{"formula": "intermetallic Rh2In2Ga", "sg": "No. 127", "xc": "r2SCAN meta-GGA", "worst-axis resistivity scaling figure of merit ρ0 × λ [×10⁻¹⁶ Ω m²]": 17.0}
{"formula": "Pu2Rh2In", "sg": "P4/mbm", "xc": "r2SCAN meta-GGA", "worst-axis resistivity scaling figure of merit ρ0 × λ [×10⁻¹⁶ Ω m²]": 22.8, "charge-current spin polarization Pj [%]": -41}
{"formula": "intermetallic Ag2Au3Zn8", "sg": "No. 12", "xc": "r2SCAN meta-GGA", "worst-axis resistivity scaling figure of merit ρ0 × λ [×10⁻¹⁶ Ω m²]": 16.4}
{"formula": "intermetallic Ag3Al7", "sg": "No. 2", "xc": "r2SCAN meta-GGA", "worst-axis resistivity scaling figure of merit ρ0 × λ [×10⁻¹⁶ Ω m²]": 11.3}